Calculated properties

BiBr₃ [P2₁/c], uniaxial strain ∥ [010]: -1% | PBE0@PBE | calculated direct band gap 4.134 eV